Simulation summary

With DFT-HSE06, we obtain for Al substituting for Ga (site 6 of 6) in Ga6NP2As3 (Pm) (1 in 12) a theoretical energy gap between occupied and unoccupied states of 0.184 eV.